Formula & Symmetry & System & Method & Remark & Uniaxial stress, positive in tension [GPa] \\
\hline
Co$_2$PdPt$_5$ & I4/mmm, tetragonal & uniaxially strained by +2.4% along [001] & MACE-MPA-0 (machine-learned potential) & - & 4.320 \\
SrHgSi & P6$_3$/mmc, hexagonal & uniaxially strained by +2.4% along [0001] & PBEsol & doubtful: the k-mesh, or the interpolation on it, may be too coarse & 0.963 \\
NbGa3 & I4/mmm & +1.6% uniaxial strain along [001], other dimensions held & r²SCAN & - & 4.163 \\
Sc4In3N7 & R3m & -4.5% uniaxial strain along [0001], other dimensions held & r²SCAN & - & -18.86 \\
Ca$_2$AgO$_6$I & R3, rhombohedral & uniaxially strained by +4.5% along [1$\bar{1}$00] & r²SCAN & - & 4.159 \\
coloradoite (HgTe) & - & uniaxial ε_[110] = -1.5%, ε$_⊥$ = 0 & B3PW91 & - & -0.959 \\
Ba$_2$WO$_5$ & Pnma, orthorhombic & uniaxial ε_[100] = +3.6%, ε$_⊥$ = 0 & PBEsol & - & 3.488 \\
Ra$_2$LaSbO$_6$ & R$\bar{3}$, rhombohedral & uniaxial ε_[11$\bar{2}$0] = +1.5%, ε$_⊥$ = 0 & r²SCAN & doubtful & 2.977 \\
delafossite PdCoO$_2$ & - & uniaxially strained by +1% along [0001] & r²SCAN & - & 5.038 \\
L12 Au$_3$Cu & - & uniaxially strained by -4.5% along [111] & PBEsol & - & -6.382 \\
Sr$_2$FeO$_2$F$_2$ & I4/mmm, tetragonal & uniaxially strained by -2.4% along [110] & PBEsol & doubtful: two programs disagree under PBEsol & -3.247 \\
Sc$_5$Co$_4$Ni & P4/mmm, tetragonal & uniaxial ε_[100] = +2.4%, ε$_⊥$ = 0 & HSE06 & - & 3.738 \\